Compound	Space group	Case	Functional	Remark	Result
InGaZnO4	P2/m	Rh on Ga's site, Ga and Zn ordered in rows, charge +1, spin 1/2, about Cs symmetry, nucleus: Ga with 4 O at 1.88 to 1.91 Å, 3.15 Å from the atom with the most spin	r2SCAN on HSE06 geometries	the sign means little, as η is near 1	e²qQ/h for ⁶⁹Ga 8.09 MHz
wurtzite gallium mononitride	-	$\mathrm{Cr_{Ga}}$ center, charge 0, spin 3/2, about C1 symmetry, nucleus: Ga with 4 N at 1.95 Å, 3.2 Å from the atom with the most spin	HSE06	-	e²qQ/h for ⁶⁹Ga -1.71 MHz; η$_{EFG}$ 0.51; Voronoi spin population of the atom 0.009 electrons; PAW-sphere s spin population of the atom 0.004 electrons; site-projected net spin of p character (PAW sphere) 0.005 electrons; d contribution to the site's PAW-sphere spin magnetisation 0.001 electrons